Simulation summary

Zn3Zr4Y2N3 (space group C2/c) by r²SCAN -> N_4d(E_F) of Y in states/(eV·Y atom) 0.50, N_4d(E_F) of Zr in states/(eV·Zr atom) 0.55, N_3d(E_F) of Zn in states/(eV·Zn atom) 0.010, N_2p(E_F) of N in states/(eV·N atom) 0.094
Bi2AuPdBa2 (space group P-6m2) by r2SCAN+rVV10 -> N_5d(E_F) of Ba in states/(eV·Ba atom) 0.15, N_4d(E_F) of Pd in states/(eV·Pd atom) 0.27, N_5d(E_F) of Au in states/(eV·Au atom) 0.063, N_6s(E_F) of Bi in states/(eV·Bi atom) 0.009, N_6p(E_F) of Bi in states/(eV·Bi atom) 0.39
Pt9RhMn2 (space group P4/mmm) by r²SCAN -> N_3d(E_F) of Mn in states/(eV·Mn atom) 0.17, N_4d(E_F) of Rh in states/(eV·Rh atom) 1.60, N_5d(E_F) of Pt in states/(eV·Pt atom) 0.98
AlPtPdY (space group P-6m2) by r²SCAN -> N_4d(E_F) of Y in states/(eV·Y atom) 0.64, N_4d(E_F) of Pd in states/(eV·Pd atom) 0.13, N_5d(E_F) of Pt in states/(eV·Pt atom) 0.16, N_3p(E_F) of Al in states/(eV·Al atom) 0.66
Zn2Pd2Ti3 (space group R-3m) by r²SCAN -> N_3d(E_F) of Ti in states/(eV·Ti atom) 0.98, N_4d(E_F) of Pd in states/(eV·Pd atom) 0.20, N_3d(E_F) of Zn in states/(eV·Zn atom) 0.010
RhAuTe2 (space group R-3m) by r2SCAN+rVV10 -> N_5d(E_F) of Au in states/(eV·Au atom) 0.025, N_4d(E_F) of Rh in states/(eV·Rh atom) 0.16, N_5s(E_F) of Te in states/(eV·Te atom) 0.024, N_5p(E_F) of Te in states/(eV·Te atom) 0.16
Mg2YS3 (space group P-3m1) by r²SCAN -> N_4d(E_F) of Y in states/(eV·Y atom) 0.96, N_3p(E_F) of S in states/(eV·S atom) 0.043
Zn3CuLa2Ge4 (space group P-4m2) by r²SCAN -> N_5d(E_F) of La in states/(eV·La atom) 0.24, N_4f(E_F) of La in states/(eV·La atom) 0.12, N_3d(E_F) of Cu in states/(eV·Cu atom) 0.064, N_3d(E_F) of Zn in states/(eV·Zn atom) 0.009, N_4s(E_F) of Ge in states/(eV·Ge atom) 0.028, N_4p(E_F) of Ge in states/(eV·Ge atom) 0.22
InPt3Sr2Ge4 (space group P-4m2) by r²SCAN -> N_4d(E_F) of Sr in states/(eV·Sr atom) 0.31, N_5d(E_F) of Pt in states/(eV·Pt atom) 0.27, N_5s(E_F) of In in states/(eV·In atom) 0.027, N_5p(E_F) of In in states/(eV·In atom) 0.16, N_4s(E_F) of Ge in states/(eV·Ge atom) 0.055, N_4p(E_F) of Ge in states/(eV·Ge atom) 0.38
CaRuSi3 (space group I4mm) by r²SCAN -> N_3d(E_F) of Ca in states/(eV·Ca atom) 0.26, N_4d(E_F) of Ru in states/(eV·Ru atom) 0.58, N_3p(E_F) of Si in states/(eV·Si atom) 0.24
Al3CuRh2Hf3 (space group P-62m) by r²SCAN -> N_5d(E_F) of Hf in states/(eV·Hf atom) 0.31, N_4d(E_F) of Rh in states/(eV·Rh atom) 0.28, N_3d(E_F) of Cu in states/(eV·Cu atom) 0.045, N_3p(E_F) of Al in states/(eV·Al atom) 0.12
LaGeSi (space group I-4m2) by r²SCAN -> N_5d(E_F) of La in states/(eV·La atom) 0.50, N_4f(E_F) of La in states/(eV·La atom) 0.16, N_4s(E_F) of Ge in states/(eV·Ge atom) 0.15, N_4p(E_F) of Ge in states/(eV·Ge atom) 0.29, N_3p(E_F) of Si in states/(eV·Si atom) 0.28